r²SCAN predicts that γ-MgAgSb has a lowest principal value of ρe-ph at 300 K from the r2SCAN functional of 33.03 uOhm cm, a resistivity anisotropy ρ_max/ρ_min (r2SCAN) of 1, a phonon-limited resistivity at 77 K from the Ziman formula (r2SCAN) of 6.63 uOhm cm, a r2SCAN phonon-limited TCR at 300 K of 0.35 % per K, a τ_Drude (300 K, r2SCAN) of 24.4 fs and a Drude plasma frequency calculated with r2SCAN of 2.46 eV.
r²SCAN gives rhombohedral LiPtH₂ (space group No. 166) a lowest principal value of ρe-ph at 300 K from the r2SCAN functional of 2.99 uOhm cm, a resistivity anisotropy ρ_max/ρ_min (r2SCAN) of 182.90, a phonon-limited resistivity at 77 K from the Ziman formula (r2SCAN) of 0.80 uOhm cm, a r2SCAN phonon-limited TCR at 300 K of 0.36 % per K, a τ_Drude (300 K, r2SCAN) of 34.7 fs and a Drude plasma frequency calculated with r2SCAN of 5.61 eV.
r²SCAN gives tetragonal Ti₂CN (space group No. 141) a lowest principal value of ρe-ph at 300 K from the r2SCAN functional of 12.71 uOhm cm, a resistivity anisotropy ρ_max/ρ_min (r2SCAN) of 1.7, a phonon-limited resistivity at 77 K from the Ziman formula (r2SCAN) of 0.68 uOhm cm, a temperature coefficient of the phonon-limited resistivity at 300 K of 0.50 % per K, a τ_Drude (300 K, r2SCAN) of 10.7 fs and a Drude plasma frequency calculated with r2SCAN of 5.58 eV.
r²SCAN predicts that hexagonal Zr₂SnB₂ (space group No. 187) has a lowest principal value of ρe-ph at 300 K from the r2SCAN functional of 8.30 uOhm cm, a resistivity anisotropy ρ_max/ρ_min (r2SCAN) of 1.65, a phonon-limited resistivity at 77 K from the Ziman formula (r2SCAN) of 1.14 uOhm cm, a r2SCAN phonon-limited TCR at 300 K of 0.406 % per K, a τ_Drude (300 K, r2SCAN) of 21.9 fs and a Drude plasma frequency calculated with r2SCAN of 4.84 eV.
r²SCAN predicts that Ti2PdSb3 (space group P-4m2) has a lowest principal value of ρe-ph at 300 K from the r2SCAN functional of 42.02 uOhm cm, a resistivity anisotropy ρ_max/ρ_min (r2SCAN) of 7.92, a phonon-limited resistivity at 77 K from the Ziman formula (r2SCAN) of 11.20 uOhm cm, a r2SCAN phonon-limited TCR at 300 K of 0.352 % per K, a τ_Drude (300 K, r2SCAN) of 6.6 fs and a Drude plasma frequency calculated with r2SCAN of 3.55 eV.
r²SCAN gives tetragonal Rh₃BeH (space group No. 123) a lowest principal value of ρe-ph at 300 K from the r2SCAN functional of 16.81 uOhm cm, a resistivity anisotropy ρ_max/ρ_min (r2SCAN) of 1.69, a phonon-limited resistivity at 77 K from the Ziman formula (r2SCAN) of 2.65 uOhm cm, a r2SCAN phonon-limited TCR at 300 K of 0.391 % per K, a τ_Drude (300 K, r2SCAN) of 6.6 fs and a Drude plasma frequency calculated with r2SCAN of 6.19 eV.
r²SCAN predicts that ScBe5 (space group P6/mmm) has a lowest principal value of ρe-ph at 300 K from the r2SCAN functional of 8.09 uOhm cm.
r²SCAN predicts that Heusler MgNi₂Sb has a lowest principal value of ρe-ph at 300 K from the r2SCAN functional of 19.53 uOhm cm.
r²SCAN predicts that hexagonal LaZnSn (space group No. 187) has a lowest principal value of ρe-ph at 300 K from the r2SCAN functional of 106.12 uOhm cm, a resistivity anisotropy ρ_max/ρ_min (r2SCAN) of 1.23, a phonon-limited resistivity at 77 K from the Ziman formula (r2SCAN) of 23.73 uOhm cm, a r2SCAN phonon-limited TCR at 300 K of 0.344 % per K, a τ_Drude (300 K, r2SCAN) of 9.1 fs and a Drude plasma frequency calculated with r2SCAN of 2.18 eV.
r²SCAN predicts that trigonal Ti₃Mo₂Zn (space group No. 164) has a lowest principal value of ρe-ph at 300 K from the r2SCAN functional of 45.84 uOhm cm, a resistivity anisotropy ρ_max/ρ_min (r2SCAN) of 1.14, a phonon-limited resistivity at 77 K from the Ziman formula (r2SCAN) of 6.39 uOhm cm, a r2SCAN phonon-limited TCR at 300 K of 0.37 % per K, a τ_Drude (300 K, r2SCAN) of 7.7 fs and a Drude plasma frequency calculated with r2SCAN of 3.66 eV.
r²SCAN predicts that tetragonal CaCu₂Al₂ (space group No. 139) has a lowest principal value of ρe-ph at 300 K from the r2SCAN functional of 7.61 uOhm cm, a resistivity anisotropy ρ_max/ρ_min (r2SCAN) of 1.53, a phonon-limited resistivity at 77 K from the Ziman formula (r2SCAN) of 1.20 uOhm cm, a r2SCAN phonon-limited TCR at 300 K of 0.374 % per K, a τ_Drude (300 K, r2SCAN) of 12.9 fs and a Drude plasma frequency calculated with r2SCAN of 6.64 eV.
r²SCAN gives trigonal PdPtSn₂ (space group No. 164) a lowest principal value of ρe-ph at 300 K from the r2SCAN functional of 7.14 uOhm cm, a resistivity anisotropy ρ_max/ρ_min (r2SCAN) of 2.67, a phonon-limited resistivity at 77 K from the Ziman formula (r2SCAN) of 1.85 uOhm cm, a r2SCAN phonon-limited TCR at 300 K of 0.35 % per K, a Drude relaxation time at 300 K of 10.4 fs and a Drude plasma frequency calculated with r2SCAN of 7.22 eV.